(001)-oriented Pt5CdAs surface [P4/mmm] by the study of adsorption in the RPA (on RPBE's orbitals and structures) => E(top) − E(best other site) for H in the RPA 0.49 eV
(0001)-oriented Pt4Ag surface [R-3m], sites: 2 by the study of adsorption in the RPA (on RPBE's orbitals and structures) => E(top) − E(best other site) for H in the RPA 0.01 eV, ΔE_RPA(top − best non-top site) for CO -0.08 eV